DFT results

BaSc2ZrO6 in P21/c; DFT (PBE); calculated smallest direct gap 3.259 eV
InGaAlP3 in P3m1, trigonal; GW (G0W0@LDA); calculated smallest direct gap 1.865 eV